First-principles data

SnNi in P63/mmc, hexagonal by DFT (PBEsol) -> DOS near EF (about ±0.2 eV) 0.522 states/eV per atom, avg. Fermi velocity vF 6.932 10⁵ m/s, ħω_p (directional average) 7.022 eV, basal-plane Drude plasma energy ħω_p 7.738 eV, ωp ∥ c 5.310 eV, direction-averaged ρλ 8.375 10⁻¹⁶ Ω m²
AcCuTeO6 in P312 by AM05+U -> net magnetization 0.22 μ_B/atom
BiHgOTe in Cmme, orthorhombic, pressurized to 1.5 GPa by DFT (PBEsol) (remark: without LO-TO splitting) -> maximum zone-center phonon frequency (no LO-TO splitting) 364 cm-1
Al4InNAs4 in R3m, rhombohedral by HSE06 hybrid DFT -> computed energy gap 0.50 eV
GaMg in Pm-3m, cubic by r2SCAN meta-GGA -> DOS near EF (about ±0.2 eV) 0.319 states/eV per atom, avg. Fermi velocity vF 15.02 10⁵ m/s, ħω_p (directional average) 10.44 eV, direction-averaged ρλ 7.193 10⁻¹⁶ Ω m²
CuCoP in P4/nmm by PET-OMat-S (machine-learned potential) (remark: doubtful: the cell is unstable against strain in DFT) -> incompressibility 156 GPa
SnAuPd4 in C2/m, monoclinic, uniaxial ε_[001] = +1.5%, ε⊥ = 0 by HSE06 hybrid DFT -> DOS near EF (about ±0.2 eV) 0.291 states/eV per atom, ΔE vs. the undeformed cell 2.073 meV per atom, longitudinal stress in uniaxial tension (+) or compression (−) 2.737 GPa
CsCP in R3m by TM -> effective mass of electrons 1.53 m₀
ordered Ta0.5Nb0.5Mo5 in C2/m, monoclinic by PET-MAD-S 1.6 (machine-learned potential) -> volume 16.1 Å^3/atom
IrCsSe2 in P63/mmc, hexagonal, fixed CsIrS2 cell by DFT (PBEsol) -> computed smallest direct gap 1.023 eV
GaCuSc2 in P4/mmm, tetragonal by r2SCAN+rVV10 -> DOS near EF (about ±0.2 eV) 0.719 states/eV per atom
BaCoIn3 in Pm-3m by SOGGA -> volume 24.5 Å^3/atom